Computed values

When InAlP₂ (P-4m2) with 1.56% of the P sites occupied by Ge (3.4×10²⁰ cm⁻³) (periodically doped ordered alloy, neutral impurities, r2SCAN cell parameters from before doping, excluding SOC) is calculated with TASK on r²SCAN geometries (remark: not checked against measurements), the doping-induced valence band edge shift (aligned at the host cores) is 0.060 eV, the retained spectral weight at the valence band maximum (VBM) is 78 %, the Ge contribution to the valence band maximum is 8.0 %, the valence-band-edge spin splitting ΔEv (minority − majority) is -0.088 eV, the ΔE_CBM (doped minus undoped, host cores aligned) is 0.008 eV and the unfolded spectral weight of the conduction band minimum is 99 %. We ran HSE06 on r²SCAN geometries on Ge (Fd-3m) with S on 3.12% of the Ge sites (1.4×10²¹ cm⁻³) (periodic array of neutral dopants, at the undoped r2SCAN lattice, no spin-orbit coupling, conduction band edge taken at L) (remark: not checked against measurements; its carriers are neither clearly free nor bound) and found that its doping-induced valence band edge shift (aligned at the host cores) is -0.202 eV, its retained spectral weight at the valence band maximum (VBM) is 91 % and its S contribution to the valence band maximum is 2.9 %. We ran TASK on r²SCAN geometries on InAs (F-43m) with Ca on 6.25% of the In sites (1.1×10²¹ cm⁻³) (periodic array of neutral dopants, at the undoped r2SCAN+rVV10 lattice, no spin-orbit coupling) (remark: not checked against measurements) and found that its doping-induced valence band edge shift (aligned at the host cores) is 0.019 eV, its retained spectral weight at the valence band maximum (VBM) is 96 %, its Ca contribution to the valence band maximum is 2.6 %, its ΔE_CBM (doped minus undoped, host cores aligned) is 0.288 eV, its unfolded spectral weight of the conduction band minimum is 85 % and its Ca-projected weight of the conduction-band edge is 0.4 %. When Sb-doped 2H-WSe₂ (P63/mmc) with 1% of Se sites substituted (3.2×10²⁰ cm⁻³) (neutral dopants periodically arranged in the layered bulk, cell fixed to the undoped r2SCAN+rVV10 one, spin-orbit interaction omitted) is calculated with LAK on r²SCAN+rVV10 geometries (remark: not checked against measurements), the doping-induced valence band edge shift (aligned at the host cores) is 0.041 eV, the retained spectral weight at the valence band maximum (VBM) is 97 %, the Sb contribution to the valence band maximum is 2.0 %, the ΔE_CBM (doped minus undoped, host cores aligned) is 0.011 eV, the unfolded spectral weight of the conduction band minimum is 99 % and the Sb-projected weight of the conduction-band edge is 0.3 %. When Si-doped rutile GeO₂ (P42/mnm) with 2.08% of the Ge sites substituted (7.5×10²⁰ cm⁻³) (periodic dopants in the neutral charge state, lattice vectors of the r2SCAN-relaxed undoped host, spin-orbit effects omitted) is calculated with LAK on r²SCAN geometries (remark: not checked against measurements), the doping-induced valence band edge shift (aligned at the host cores) is 0.015 eV, the retained spectral weight at the valence band maximum (VBM) is 99 %, the Si contribution to the valence band maximum is 0.0 %, the ΔE_CBM (doped minus undoped, host cores aligned) is 0.011 eV, the unfolded spectral weight of the conduction band minimum is 100 % and the Si-projected weight of the conduction-band edge is 0.6 %. We ran HSE06 on r²SCAN geometries on MgZnO2 (Pmc21) with In on 6.25% of the Mg sites (1.3×10²¹ cm⁻³) (ordered alloy, periodic array of neutral dopants, at the undoped r2SCAN lattice, no spin-orbit coupling) (remark: not checked against measurements) and found that its doping-induced valence band edge shift (aligned at the host cores) is -0.045 eV, its retained spectral weight at the valence band maximum (VBM) is 98 %, its In contribution to the valence band maximum is 0.3 %, its ΔE_CBM (doped minus undoped, host cores aligned) is -0.440 eV, its unfolded spectral weight of the conduction band minimum is 93 % and its In-projected weight of the conduction-band edge is 11 %. When InP (F-43m) at 6.25% Y occupancy of the In site (1.2×10²¹ Y atoms per cm³) (periodic dopant array, charge state q = 0, cell fixed to the undoped r2SCAN+rVV10 lattice, no SOC) is calculated with LAK on r²SCAN geometries (remark: not checked against measurements), the doping-induced valence band edge shift (aligned at the host cores) is -0.119 eV, the retained spectral weight at the valence band maximum (VBM) is 94 %, the Y contribution to the valence band maximum is 3.8 %, the ΔE_CBM (doped minus undoped, host cores aligned) is 0.123 eV, the unfolded spectral weight of the conduction band minimum is 92 % and the Y-projected weight of the conduction-band edge is 0.7 %. We ran r²SCAN on r²SCAN+rVV10 geometries on 2H-WSe₂ (P63/mmc) doped on the Se site to S/(S + Se) = 6.25% (2.0×10²¹ cm⁻³) (neutral dopants periodically arranged in the layered bulk, cell fixed to the undoped r2SCAN+rVV10 one, spin-orbit interaction omitted) (remark: not checked against measurements) and found that its doping-induced valence band edge shift (aligned at the host cores) is 0.016 eV, its retained spectral weight at the valence band maximum (VBM) is 100 %, its S contribution to the valence band maximum is 2.4 %, its ΔE_CBM (doped minus undoped, host cores aligned) is 0.016 eV, its unfolded spectral weight of the conduction band minimum is 97 % and its S-projected weight of the conduction-band edge is 1.4 %. When GaSb (F-43m) with S on 1.56% of the Sb sites (2.7×10²⁰ cm⁻³) (periodic array of neutral dopants, at the undoped r2SCAN+rVV10 lattice, no spin-orbit coupling) is calculated with r2SCAN meta-GGA (remark: not checked against measurements), the doping-induced valence band edge shift (aligned at the host cores) is -0.039 eV, the retained spectral weight at the valence band maximum (VBM) is 97 % and the S contribution to the valence band maximum is 0.4 %. When carbon-doped P6₃mc InN with 1.39% substitution on the indium sublattice (4.5×10²⁰ dopant atoms/cm³) (neutral dopant superlattice, lattice fixed at the undoped r2SCAN value, Cs site, without SOC) is calculated with TASK on r²SCAN geometries (remark: not checked against measurements), the doping-induced valence band edge shift (aligned at the host cores) is -0.029 eV, the retained spectral weight at the valence band maximum (VBM) is 84 %, the C contribution to the valence band maximum is 0.0 %, the ΔE_CBM (doped minus undoped, host cores aligned) is -0.041 eV, the unfolded spectral weight of the conduction band minimum is 86 % and the C-projected weight of the conduction-band edge is 0.3 %. When heavily doped Si (Fd-3m) with Ti substituting for 1.56% of the host atoms (7.7×10²⁰ cm⁻³) (periodic dopants in the neutral charge state, lattice vectors of the r2SCAN-relaxed undoped host, spin-orbit effects omitted) is calculated with TASK on r²SCAN geometries (remark: not checked against measurements), the doping-induced valence band edge shift (aligned at the host cores) is -0.108 eV, the retained spectral weight at the valence band maximum (VBM) is 91 %, the Ti contribution to the valence band maximum is 12 %, the ΔE_CBM (doped minus undoped, host cores aligned) is -0.130 eV, the unfolded spectral weight of the conduction band minimum is 57 % and the Ti-projected weight of the conduction-band edge is 51 %. We ran r2SCAN meta-GGA on MgZnO₂ (Pmc2₁) with 6.25% Hf substitution for Zn (1.3×10²¹ cm⁻³) (periodically doped ordered alloy, neutral impurities, r2SCAN cell parameters from before doping, excluding SOC) (remark: not checked against measurements) and found that its doping-induced valence band edge shift (aligned at the host cores) is -0.071 eV, its retained spectral weight at the valence band maximum (VBM) is 83 % and its Hf contribution to the valence band maximum is 0.1 %.